CaAlAsO (11-20) (P63mc), d_slab = 7.8 Å by DFT (LDA) → computed smallest direct gap 2.222 eV